Calculated properties

formula	symmetry	theory	remark	E<sub>mix</sub> (ref. Ga<sub>2</sub>Al<sub>2</sub>P<sub>3</sub>As and In<sub>2</sub>Al<sub>2</sub>P<sub>3</sub>As, both Amm2) [meV/atom]
In3GaAl4P6As2	Cm	PBEsol	doubtful: it includes the strain energy of another functional's geometry	6.181
InGaAl2P3As	Ima2	PBEsol	doubtful: it includes the strain energy of another functional's geometry	6.840